{"compound": "ordered Hf0.25Zr0.75O2", "space_group": "#38", "system": "ε_[010] = +2.25%, uniaxial", "method": "PBE", "mean electron mass [m_e]": 0.86}